Sc4PdInGa2 (space group R-3m) / r²SCAN / average volume of scandium atoms by Bader partitioning: 12.1 Å^3 / average volume of palladium atoms by Bader partitioning: 27.2 Å^3 / average volume of indium atoms by Bader partitioning: 29.0 Å^3 / average volume of gallium atoms by Bader partitioning: 25.7 Å^3
Ta3V8Pt (space group R3m, rhombohedral) / r²SCAN / average volume of tantalum atoms by Bader partitioning: 17.3 Å^3 / average volume of vanadium atoms by Bader partitioning: 12.5 Å^3 / average volume of platinum atoms by Bader partitioning: 23.2 Å^3
HfIn3 (space group I4/mmm, tetragonal) / r²SCAN / minimum Hf–In interatomic distance: 3.00 Å / In–In nearest-neighbor distance: 3.00 Å
RhSbO4 (space group Imma) / r²SCAN / m_e* along c: 0.66 m_e / electron effective mass m_e* along the b direction: 0.94 m_e / electron effective mass m_e* along the a direction: 1.1 m_e
CuSc4N3 (space group P6_3/mmc, hexagonal) / r²SCAN / minimum Sc–N interatomic distance: 2.19 Å / minimum Cu–Sc interatomic distance: 2.81 Å
TaNb4Se2S2 (space group C2/m, monoclinic) / r²SCAN / ρλ along the worst axis: 29.0 ×10⁻¹⁶ Ω m²
alpha-europium(II) metaborate / r²SCAN / E_above_hull: 11 meV per atom / crystal binding energy relative to isolated atoms: 6.57 eV/atom / density: 4.62 g/cm³; vs expt.: density = 4.61 g/cm³
HfCo5P2 (space group Immm, orthorhombic) / r²SCAN / enthalpy of formation: -0.50 eV/atom
LuHPo (space group P-6m2, hexagonal) / r²SCAN / r²SCAN energy gap without spin-orbit interaction: 1.62 eV
TiV2Al3 (space group Cmmm) / r²SCAN / V–V nearest-neighbor distance: 2.65 Å / minimum V–Al interatomic distance: 2.71 Å / Al–Al nearest-neighbor distance: 2.77 Å / minimum Ti–Al interatomic distance: 2.77 Å
Na2BiInBr6 (space group R3, rhombohedral) / r2SCAN+rVV10 / average volume of sodium atoms by Bader partitioning: 9.6 Å^3 / average volume of bismuth atoms by Bader partitioning: 22.6 Å^3 / average volume of indium atoms by Bader partitioning: 31.3 Å^3 / average volume of bromine atoms by Bader partitioning: 41.6 Å^3
SrGaF5 (space group C2/c, monoclinic) / r²SCAN / elastic constant C44: 39.2 GPa / elastic constant C55: 49.1 GPa / elastic constant C66: 17.5 GPa / elastic constant C15: 52.6 GPa / elastic constant C25: -18.4 GPa / elastic constant C35: -21.5 GPa
Ca4Pd3Ga (space group Pmm2, orthorhombic) / r²SCAN / ε′(633 nm): -6.3 / imaginary part of the dielectric constant at a wavelength of 633 nm: 13
Pd6PtGa2 (space group Fmmm, orthorhombic) / r²SCAN / elastic constant C44: 74.1 GPa / elastic constant C55: 29.8 GPa / elastic constant C66: 90.7 GPa
BaAgAu2Si (space group P4/mmm, tetragonal) / r²SCAN / minimum Ag–Si interatomic distance: 2.45 Å / minimum Au–Si interatomic distance: 2.50 Å / minimum Ba–Au interatomic distance: 3.50 Å
Fr2RbHg2F7 (space group I4/mmm, tetragonal) / r2SCAN shifted to the HSE06 gap / refractive index in the long-wavelength limit: 1.64 / high-frequency relative permittivity: 2.68 / refractive index at 589 nm: 1.66 / long-wavelength birefringence: 0.004 / double refraction for 589 nm light: 0.003 / Abbe's number: 38